Computed values

| Compound | System | Functional | Remark | Result |
|---|---|---|---|---|
| pristine molybdenum (110) substrate | surface Mo atom (bonded to 10 Mo, and to C and Zn of the adsorbate; 0.2 Å above the adsorbate-free surface's top heavy atom) beside intact adsorbed ZnEt2, coverage 0.89 × 10¹⁴ cm⁻² | r2SCAN on r2SCAN+rVV10 geometries | at best metastable, as a reacted form is lower | ground-state QTAIM charge of Mo 0.21 e; Mo Bader charge (core-hole state, incl. hole charge) -0.25 e |
| amorphous HfO₂ surface with OH at an areal density of 6.7 nm⁻² | Mo atom (in ClMoO2; bonded to 2 O and Cl, and to 2 O of the surface) of the adsorbed product of the step O-H* + MoO2Cl2 → O-MoO2Cl* + HCl, coverage 0.84 × 10¹⁴ cm⁻² | r2SCAN on r2SCAN+rVV10 geometries | one small patch, and a learned potential made the glass; the product may have lower forms; less sure, as electrons probably drifted into a level that the hole pulls down | Mo Bader charge (core-hole state, incl. hole charge) 2.34 e; extra electrons in the adsorbate's Bader volumes with the core hole relative to the ground state (overestimate of charge transfer) 0.57 |